Calculated properties

V6Mn5Ga (Immm) by r²SCAN => mean Bader basin volume (V) 11.8 Å³, mean Bader basin volume (Mn) 15.1 Å³, mean Bader basin volume (Ga) 17.0 Å³
AlCaRh (Pbcm) by r²SCAN => mean Bader basin volume (Ca) 14.8 Å³, mean Bader basin volume (Rh) 33.6 Å³, mean Bader basin volume (Al) 12.2 Å³
Cs3K2O6Tc (C2/m) by r²SCAN => mean Bader basin volume (Cs) 31.2 Å³, mean Bader basin volume (K) 19.2 Å³, mean Bader basin volume (Tc) 8.7 Å³, mean Bader basin volume (O) 15.2 Å³
Co7Ir3 (C2/m) by r²SCAN => mean Bader basin volume (Co) 10.2 Å³, mean Bader basin volume (Ir) 16.8 Å³
Br3Gd2H2I (P3m1) by r2SCAN+rVV10 => mean Bader basin volume (Gd) 16.1 Å³, mean Bader basin volume (H) 7.7 Å³, mean Bader basin volume (I) 39.9 Å³, mean Bader basin volume (Br) 34.0 Å³
La2SnTe (C2/c) by r2SCAN+rVV10 => mean Bader basin volume (La) 25.1 Å³, mean Bader basin volume (Sn) 45.3 Å³, mean Bader basin volume (Te) 43.9 Å³
AlEu2O6Ti (P21/c) by r²SCAN => mean Bader basin volume (Eu) 15.2 Å³, mean Bader basin volume (Al) 3.1 Å³, mean Bader basin volume (Ti) 6.6 Å³, mean Bader basin volume (O) 11.8 Å³
Ge3Ir2Mg2 (C2/m) by r²SCAN => mean Bader basin volume (Mg) 6.1 Å³, mean Bader basin volume (Ir) 26.3 Å³, mean Bader basin volume (Ge) 17.6 Å³
Mo2Pd3Pt (Pmm2) by r²SCAN => mean Bader basin volume (Mo) 13.4 Å³, mean Bader basin volume (Pd) 15.1 Å³, mean Bader basin volume (Pt) 17.1 Å³
Cu5Ga7La (Imm2) by r²SCAN => mean Bader basin volume (La) 20.6 Å³, mean Bader basin volume (Cu) 13.5 Å³, mean Bader basin volume (Ga) 15.8 Å³
CsGeSe5Ta (P-1) by r2SCAN+rVV10 => mean Bader basin volume (Cs) 37.2 Å³, mean Bader basin volume (Ge) 15.1 Å³, mean Bader basin volume (Ta) 13.6 Å³, mean Bader basin volume (Se) 33.1 Å³
K4MnTe8Y3 (R-3m) by r2SCAN+rVV10 => mean Bader basin volume (K) 22.3 Å³, mean Bader basin volume (Y) 16.4 Å³, mean Bader basin volume (Mn) 14.5 Å³, mean Bader basin volume (Te) 48.9 Å³